First-principles data

## 4H-silicon carbide, In_Si, lowest-energy structure taken separately for each charge
hybrid DFT (HSE06) results
remark: not checked against measurements
ΔV_rel (q = -1, E_F = E_V): 10.6 Å3
defect relaxation volume in charge state -1 at E_F = E_CBM: 10.2 Å3
biaxial strain coefficient of the formation energy ((001) plane, tensile strain positive) in charge state -1, Fermi energy at the valence-band maximum: -246 meV/%
strain coefficient of the formation energy for uniaxial stress along [100], tension positive, charge state q = -1, E_F = VBM: -97 meV/%